HSE06 gives the (11-20) facet of BrCsO<sub>3</sub> (space group R3m) (9.7 Å film) an average nearest-neighbor distance of 1.948 Å, a film thickness (nucleus to nucleus) of 8.705 Å and a shortest interatomic distance of 1.640 Å.

PET-OMat-S (machine-learned potential) predicts that the (110) facet of Cu<sub>2</sub>HfRb<sub>2</sub>Te<sub>4</sub> (space group C2/m) (11.9 Å film) has a surface energy of 0.20 J/m².

PBEsol predicts that the (010) facet of CrO<sub>4</sub>Pd (space group Cmmm) (9.5 Å film) has a calculated bandgap energy of 0.00 eV.

SevenNet-0 (machine-learned potential) predicts that neutral Pb on the Zr site (Pb<sub>Zr</sub>) (17-fold site) in OPb<sub>3</sub>Zr<sub>5</sub> (space group P6<sub>3</sub>/mcm) (36-atom cell, from the pure elements) has a defect formation enthalpy ΔH<sub>f</sub> of 1.86 eV.

AM05 predicts that Ba<sub>2</sub>CuLiSe<sub>6</sub>Y<sub>2</sub> (space group Pm) (remark: doubtful: it includes the strain energy of another functional's geometry) has a heat of formation of -1.68 eV atom⁻¹.

HISS gives a (010) film of CaPb2Te3 (about 10 Å thick, with Zn for the outermost Ca) an ionization energy of 4.97 eV.

HISS predicts that the (110) facet of Al<sub>4</sub>Ru<sub>5</sub>Ti (space group P4/mmm) (8.5 Å film) has a N(E) within ~0.2 eV of E<sub>F</sub> of 0.405 states/eV per atom.

HSE06 gives a neutral Ge vacancy (V<sub>Ge</sub>) in AgBGeO<sub>4</sub> (space group I-4) (28-atom cell) a calculated largest gap near E<sub>F</sub> of 1.979 eV, a calculated electronic gap between occupied and empty levels of 1.311 eV, a total magnetization of the cell of 4 μB and a largest atomic spin magnetic moment of 0.494 μB.

PET-OMat-S (machine-learned potential) gives Co<sub>3</sub>Hf<sub>2</sub>Zr (space group P4/mmm) (remark: without LO-TO splitting) a highest optical phonon frequency at Γ of 198 cm⁻¹.

optB86b-vdW+U gives a Ta dopant on a Gd site (Ta<sub>Gd</sub>) in GdO<sub>4</sub>V<sub>2</sub> (space group I4<sub>1</sub>/amd) (1 in 4) (remark: not the ground state) a N(E) within ~0.4 eV of E<sub>F</sub> of 0.521 states/eV per atom, a spin polarization ratio near the Fermi energy of 37.87 %, a total magnetization of the cell of 35.17 μB and a largest atomic spin magnetic moment of 6.861 μB.

WC gives Al<sub>2</sub>Au<sub>7</sub>Cu (space group I4/mmm) a N(E) within ~0.2 eV of E<sub>F</sub> of 0.294 states/eV per atom.

r2SCAN predicts that Ag<sub>4</sub>Au<sub>2</sub>MgPd (space group Fmmm) has a N(E) within ~0.4 eV of E<sub>F</sub> of 0.315 states/eV per atom and an energy of mixing ΔE<sub>mix</sub> (reference states: MgPdAu<sub>6</sub> and MgPdAg<sub>6</sub>, both in space group I4/mmm) of -1.995 meV/atom.